monoclinic Al2Au5Cu5 (C2/m, monoclinic) by r2SCAN meta-GGA -> total magnetic moment per atom 0.00 μB per atom
Mn8Ge (Fmmm) by r2SCAN meta-GGA (remark: the magnetic order is undecided) -> total magnetic moment per atom 0.00 μB per atom
ScPtBi (F-43m) by r²SCAN+rVV10 -> total magnetic moment per atom 0.00 μB per atom
orthorhombic Zn2CdS3 (C222_1, orthorhombic) by r2SCAN meta-GGA -> total magnetic moment per atom 0.00 μB per atom